Computed values

W (110), bare, reaction AcOH → OAc* + H* (by O-H scission; AcOH = acetic acid), A = 1.13 nm², P = 10 Pa by transition-state theory on rev-vdW-DF2//r2SCAN+rVV10 (remark: this method missed its lab check on sticking probabilities; with estimated vibrations) => log10 of the rate constant of the reverse reaction in s⁻¹ at 250 °C -1.8, lg of the reactive collision probability at the surface at 250 °C 0.0